{"formula": "Ta2Mo3Co3", "sg": "Amm2, #38", "case": "at a pressure of 5 GPa", "xc": "PET-OMat-S (machine-learned potential)", "volume per atom [A^3/atom]": 14}
{"formula": "Cd3V2O8", "sg": "Pmc2_1, #26", "xc": "r2SCAN", "maximum atom-resolved spin moment [μ_B]": 0.000}